Simulation summary

Q: What does one-shot HSE06 on r2SCAN+rVV10 orbitals and geometries give for a free-standing (100) film of 6 cation layers cut from polar orthorhombic (Pca21) Hf0.5Zr0.5O2 (polar axis c, Hf and Zr in alternate planes, at -1.5% biaxial strain, bare) (remark: this method missed its lab check; the k-mesh can miss a band edge)?
A: The ionisation energy from the bulk band edge (polarisation's positive face) is 8.65 eV and the depth of the bulk valence band maximum below the vacuum level of the negative polar face is 8.84 eV.